First-principles data

[LAK] CrO2 in Pnma: density of states within about 0.4 eV of the Fermi level = 0.321 states/eV per atom, spin polarisation near the Fermi level = 100 %, largest spin moment on one atom = 2.320 μB
[r2SCAN meta-GGA] potassium cyanide (KCN) in No. 59, (001)-oriented surface, film 15.8 angstroms in thickness: surface energy = 0.3 J/m²
[DFT (PBEsol)] tin sesquisulfide (Sn2S3), isolated sheet: calculated widest gap near the Fermi level = 0.826 eV, calculated gap between filled and empty levels = 0.826 eV
[DFT (PBEsol)] BaIrRh2In4 (10-10) in No. 166, film 5.2 angstroms in thickness: surface energy = 1.1 J/m²